First-principles data

## W5Si3 in I4/mcm, jump of one host W atom into a neighboring W vacancy, 3.02 Å jump with fractional vector 0.08, 0.28, -0.25, from the 16k W site to the 4b W site
LAK + a wind-force scattering model results
remark: the same calculation in r2SCAN missed its lab check; its sign is often wrong in transition metals
wind effective valence times resistivity, K, with the current parallel to the atomic jump (negative sign for a wind force along the electron flow): -112 micro-ohm cm

## silver in Fm-3m, No. 225, exchange of a solute Cu atom with a neighboring Ag vacancy, hop length 2.9 Å, hop vector (0, 0.5, 0.5) in units of the lattice vectors a, b, c
r²SCAN + a wind-force scattering model results
remark: this method missed its lab check
wind effective valence times resistivity, K, with the current parallel to the atomic jump (negative sign for a wind force along the electron flow): -94 micro-ohm cm

## copper in Fm-3m, No. 225, exchange of a solute Zr atom with a neighboring Cu vacancy, hop length 2.53 Å, hop vector (0, 0.5, 0.5) in units of the lattice vectors a, b, c
PBEsol + a wind-force scattering model results
remark: the same calculation in r2SCAN missed its lab check; may depend on the cell's size
wind effective valence times resistivity, K, with the current parallel to the atomic jump (negative sign for a wind force along the electron flow): -240 micro-ohm cm

## ruthenium in P6_3/mmc, No. 194, exchange of a solute Sb atom with a neighboring Ru vacancy, hop length 2.7 Å, hop vector (1, 1, 0) in units of the lattice vectors a, b, c
PBEsol + a wind-force scattering model results
remark: the same calculation in r2SCAN missed its lab check; its sign is often wrong in transition metals
wind effective valence times resistivity, K, with the current parallel to the atomic jump (negative sign for a wind force along the electron flow): 107 micro-ohm cm

## rhodium in Fm-3m, No. 225, exchange of a solute Zr atom with a neighboring Rh vacancy, hop length 2.69 Å, hop vector (0, 0.5, 0.5) in units of the lattice vectors a, b, c
PBEsol + a wind-force scattering model results
remark: the same calculation in r2SCAN missed its lab check; its sign is often wrong in transition metals
wind effective valence times resistivity, K, with the current parallel to the atomic jump (negative sign for a wind force along the electron flow): 68 micro-ohm cm

## dinickel silicide in Pnma, No. 62, exchange of a host Si atom with a neighboring Si vacancy, hop length 3.11 Å, hop vector (-0.5, 0, 0.27) in units of the lattice vectors a, b, c
RPBE + a wind-force scattering model results
remark: the same calculation in r2SCAN missed its lab check; may depend on the cell's size; its sign is often wrong in transition metals
wind effective valence times resistivity, K, with the current parallel to the atomic jump (negative sign for a wind force along the electron flow): 113 micro-ohm cm

## Al in Fm-3m, jump of one solute Zr atom into a neighboring Al vacancy, 2.83 Å jump with fractional vector 0, 0.5, 0.5
r²SCAN + a wind-force scattering model results
remark: this method missed its lab check
wind effective valence times resistivity, K, with the current parallel to the atomic jump (negative sign for a wind force along the electron flow): -709 micro-ohm cm

## Ru2Si in Pnma, No. 62, exchange of a host Ru atom with a neighboring Ru vacancy, Ru(4c) → Ru(4c), d = 2.75 Å, jump vector (-0.35, 0, 0.28) in units of a, b, c, nearest neighbor Si at 2.45 Å from the initial site and 2.44 Å from the final site
PBEsol + a wind-force scattering model results
remark: the same calculation in r2SCAN missed its lab check; may depend on the cell's size; its sign is often wrong in transition metals
wind effective valence times resistivity, K, with the current parallel to the atomic jump (negative sign for a wind force along the electron flow): -43 micro-ohm cm

## tantalum in Im-3m, No. 229, exchange of a solute W atom with a neighboring Ta vacancy, hop length 2.86 Å, hop vector (0.5, 0.5, 0.5) in units of the lattice vectors a, b, c
r²SCAN + a wind-force scattering model results
remark: this method missed its lab check; its sign is often wrong in transition metals
wind effective valence times resistivity, K, with the current parallel to the atomic jump (negative sign for a wind force along the electron flow): 114 micro-ohm cm

## palladium silicide in P-62m, No. 189, exchange of a host Pd atom with a neighboring Pd vacancy, Pd(3f) → equivalent Pd(3f), d = 2.97 Å, jump vector (0.26, -0.26, 0) in units of a, b, c
r²SCAN + a wind-force scattering model results
remark: this method missed its lab check; the crystal distorts easily, so it may depend on the cell; may depend on the cell's size; its sign is often wrong in transition metals
wind effective valence times resistivity, K, with the current parallel to the atomic jump (negative sign for a wind force along the electron flow): -143 micro-ohm cm

## tungsten in Im-3m, No. 229, exchange of a solute Zr atom with a neighboring W vacancy, hop length 2.74 Å, hop vector (0.5, 0.5, 0.5) in units of the lattice vectors a, b, c
RPBE + a wind-force scattering model results
remark: the same calculation in r2SCAN missed its lab check; its sign is often wrong in transition metals
wind effective valence times resistivity, K, with the current parallel to the atomic jump (negative sign for a wind force along the electron flow): 50 micro-ohm cm

## TiAl2 in Cmmm, No. 65, exchange of a host Ti atom with a neighboring Ti vacancy, migration vector (1, 0, 0) in lattice coordinates, length 3.92 Å, a < b setting
PBEsol + a wind-force scattering model results
remark: the same calculation in r2SCAN missed its lab check; its sign is often wrong in transition metals
wind effective valence times resistivity, K, with the current parallel to the atomic jump (negative sign for a wind force along the electron flow): -251 micro-ohm cm

## calcium disilicide in R-3m, No. 166, exchange of a host Si atom with a neighboring Si vacancy, Si(6c) → Si(6c) jump between equivalent sites, d = 2.43 Å, fractional displacement (-0.33, 0.33, -0.03), site with nearest neighbor Si at 2.43 Å
RPBE + a wind-force scattering model results
remark: the same calculation in r2SCAN missed its lab check; the scattering model may not suit this case; may be far off, as the crystal has few carriers
wind effective valence times resistivity, K, with the current parallel to the atomic jump (negative sign for a wind force along the electron flow): -184 micro-ohm cm

## WSi2 in I4/mmm, jump of one host Si atom into a neighboring Si vacancy, 2.63 Å jump with fractional vector -0.5, -0.5, -0.17
RPBE + a wind-force scattering model results
remark: the same calculation in r2SCAN missed its lab check; the scattering model may not suit this case; the calculated sign isn't robust; its sign is often wrong in transition metals
wind effective valence times resistivity, K, with the current parallel to the atomic jump (negative sign for a wind force along the electron flow): -2 micro-ohm cm

## AlRe2 in I4/mmm, No. 139, exchange of a host Re atom with a neighboring Re vacancy, hop length 2.98 Å, hop vector (-1, 0, 0) in units of the lattice vectors a, b, c
LAK + a wind-force scattering model results
remark: the same calculation in r2SCAN missed its lab check; its sign is often wrong in transition metals
wind effective valence times resistivity, K, with the current parallel to the atomic jump (negative sign for a wind force along the electron flow): -126 micro-ohm cm

## hafnium monosilicide in Pnma, No. 62, exchange of a host Hf atom with a neighboring Hf vacancy, hop length 3.38 Å, hop vector (0.15, 0.5, 0.5) in units of the lattice vectors a, b, c
PBEsol + a wind-force scattering model results
remark: the same calculation in r2SCAN missed its lab check; its sign is often wrong in transition metals
wind effective valence times resistivity, K, with the current parallel to the atomic jump (negative sign for a wind force along the electron flow): -101 micro-ohm cm